formula; case; method; remark; result
copper interstitial at the interface between In0.5Ga0.5As and the InP(001) substrate; 0.72×10¹⁴ cm⁻²; r²SCAN; -; "segregation energy from bulk InP -0.03 eV; segregation energy from bulk In0.5Ga0.5As -0.02 eV"
SrF2 (110) (fluorite type) covered by Nb (110); -; r²SCAN+rVV10 with HSE06 band edges; -; electron injection barrier 2.71 eV
a-Ta0.9Be0.1O2.35–GaN interface; -; r²SCAN; a learned potential made the glass; "volumetric mass density of the gate dielectric 6.689 g cm⁻³; electronic dielectric constant of the gate insulator 3.859"
In0.25Al0.3125Ga0.4375N/Al0.125Ga0.875N, strained to GaN (0001); -; HSE06 with spin–orbit coupling; -; "conduction band offset of Al0.125Ga0.875N with respect to In0.25Al0.3125Ga0.4375N 0.463 eV; calculated E_g(In0.25Al0.3125Ga0.4375N) 2.904 eV; calculated E_g(Al0.125Ga0.875N) 3.466 eV"
film of ScPd on AlGaN2 (0001); -; r²SCAN; -; interfacial energy σ 0.25 J/m²
Zn0.5625Cd0.4375Se0.375Te0.625/InAs, strained to InAs (110); -; HSE06 with spin–orbit coupling; -; "valence band offset of Zn0.5625Cd0.4375Se0.375Te0.625 with respect to InAs -0.282 eV; calculated E_g(Zn0.5625Cd0.4375Se0.375Te0.625) 1.436 eV; calculated E_g(InAs) 0.300 eV"
Cs (110)/LiZnP (110) interface; -; r²SCAN+rVV10 with HSE06 band edges; this method failed a lab check: a barrier's change between two metals on one substrate; "electron injection barrier 1.24 eV; hole injection barrier 0.62 eV"
film of Na on CdS (000-1); -; r²SCAN; -; interfacial energy σ -2.72 J/m²
a-Y0.9B0.1O1.5–GaN interface; -; r²SCAN; a learned potential made the glass; "volumetric mass density of the gate dielectric 4.816 g cm⁻³; electronic dielectric constant of the gate insulator 3.675"
P63/mmc Zr(0001) on R-3m KErTe2(0001); -; r²SCAN+rVV10; this method failed a lab check: work of separation; interface separation energy 0.31 J/m²
Co3O4 (100)/BaZrO3 (100) heterointerface; -; r²SCAN+rVV10 with HSE06 band edges; -; "valence band offset of Co3O4 with respect to BaZrO3 -0.45 eV; conduction band offset of Co3O4 with respect to BaZrO3 -1.93 eV"
HfNCl on Mo0.5W0.5Te2; -; HSE06 with r²SCAN's spin-orbit shift; -; "calculated E_g(Mo0.5W0.5Te2) 1.286 eV; calculated E_g(HfNCl) 3.373 eV"
TiAl (110)/hexagonal ZnS (10-10) [4H polytype] interface; -; r²SCAN+rVV10 with HSE06 band edges; this method failed a lab check: a barrier's change between two metals on one substrate; "electron injection barrier 1.25 eV; hole injection barrier 2.19 eV"
Fd-3m La2Hf2O7(110) on Fm-3m Rh(110); -; r²SCAN+rVV10; this method missed its lab check; "out-of-plane static dielectric constant of the film material (bulk value) 24.9; bulk electronic dielectric constant of the film material normal to the interface 4.33"
Zn(0001) on V-ended V2AlC(0001) (211 MAX structure); -; r²SCAN+rVV10; -; "work of interfacial separation per unit area 3.30 J/m²; work of adhesion W_ad (at most 2γ_metal) 1.15 J/m²; equilibrium contact angle 0 deg; interfacial separation 2.14 Å"
Sc2O3 (110)/K2Se (110) heterointerface; -; r²SCAN+rVV10 with HSE06 band edges; -; "valence band offset of Sc2O3 with respect to K2Se -1.71 eV; conduction band offset of Sc2O3 with respect to K2Se 1.02 eV"
film of C49-TiSi2 on ZnTe (001); -; r²SCAN with HSE06 band edges; "this method failed a lab check: a barrier's change between two contacts on one III–V crystal; this method failed a lab check: a barrier's change between two nitrides or other such compounds on Si or Ge"; "electron injection barrier 1.08 eV; hole injection barrier 0.88 eV"
H_i at the NiSi(101)/Si(111) interface; 1.95×10¹⁴ cm⁻²; r²SCAN; "an idealized interface; this method failed its lab check"; "electron Schottky barrier height 0.63 eV; p-type Schottky barrier height 0.15 eV"
WSi2 (001)/Mo5Si3 (100) interface; -; r²SCAN+rVV10; -; "interface separation energy 4.34 J/m²; shortest nearest-neighbor distance across the interface 2.30 Å; Φ(WSi2) − Φ(Mo5Si3) 0.24 eV"
cubic HfO2 (111) (distorted by relaxation)/Mo2N (001) interface; -; r²SCAN+rVV10; "an idealized interface; this method failed its lab check"; "inverse interfacial capacitance density at fixed ionic positions -0.4 m²/F; additional equivalent oxide thickness (EOT) with clamped ions -0.1 Å"
In substituting for Si at the CoSi(001)/Si(001) interface; 1.35×10¹⁴ cm⁻²; HSE; "the contact is strongly strained; an idealized interface; the same calculation in r2SCAN failed its lab check"; "energy of the substitutional solute deep inside the Si region, relative to the primary interface site 1.80 eV; relative energy (Si site in the 3rd Si atomic layer vs. main interface site) 1.13 eV; energy change on moving the impurity from the main interface site to a substitutional site in the second atomic layer of Si 0.00 eV; energy difference ΔE (Si site in the bulk-like region of CoSi minus main interfacial site) 3.13 eV"
Pm-3m HoRh(110) on P-3m1 MgAl2C2(0001); -; r²SCAN+rVV10; -; "shortest nearest-neighbor distance across the interface 2.51 Å; interfacial dipole shift 0.43 eV"
β-Ga2O3/β-Al0.75In0.25GaO3, strained to β-Ga2O3 (001); -; a dielectric-dependent hybrid with spin–orbit coupling; -; "conduction band offset of β-Al0.75In0.25GaO3 with respect to β-Ga2O3 0.443 eV; calculated E_g(β-Ga2O3) 5.041 eV; calculated E_g(β-Al0.75In0.25GaO3) 5.496 eV"
HfNi2Si2 on Cd2SeTe(110); -; r²SCAN; -; interfacial energy σ 1.01 J/m²
LaYO3 (110)/ML WSe2 interface; -; r²SCAN+rVV10; this method missed its lab check; ion-clamped dielectric constant of the film perpendicular to its plane 4.25
Im-3m Ta(100) on R32 Ni3Se2(10-11); -; r²SCAN+rVV10; -; "interface separation energy 3.70 J/m²; shortest nearest-neighbor distance across the interface 2.47 Å; Φ(Ta) − Φ(Ni3Se2) -0.75 eV"
ScAlN2 (010) [wurtzite (10-10)]/BP (100) interface; -; r²SCAN+rVV10; -; "shortest nearest-neighbor distance across the interface 1.44 Å; interfacial dipole shift -4.00 eV"
HfC (110) (rock salt type) covered by TiAl (101); -; r²SCAN+rVV10; -; interfacial separation 2.00 Å
RuO2 (100)/Dy2O3 (110) interface; -; r²SCAN+rVV10; this method failed a lab check: work of separation; interface separation energy 1.36 J/m²
Pr2O2S (0001)/Ge (111) heterointerface; -; r²SCAN+rVV10 with HSE06 band edges; 4f levels left out; "valence band offset of Pr2O2S with respect to Ge -1.00 eV; conduction band offset of Pr2O2S with respect to Ge 2.20 eV"
CdTe (110)/CdZnTe2 (100) [zincblende (110)] heterointerface; -; r²SCAN+rVV10 with HSE06 band edges; not checked against measurements; "valence band offset of CdTe with respect to CdZnTe2 -0.07 eV; conduction band offset of CdTe with respect to CdZnTe2 -0.31 eV"
ML GeS in contact with Mg (0001); -; r²SCAN+rVV10 with HSE06 band edges; this method failed a lab check: a barrier's change between two contacts, against spectra; "electron injection barrier 0.674 eV; hole injection barrier 1.726 eV"